DFT results

Task: estimate the r2SCAN meta-GGA result for the Fe-Rh-Ir compound Fe9Rh3Ir4 [Pm-3m, no. 221].
Answer: volume 13.3 Å³/atom

Q: What does r²SCAN+rVV10 give for ZnSi4P4Br2 [R-3m, no. 166]?
A: The volume is 21.7 Å³/atom.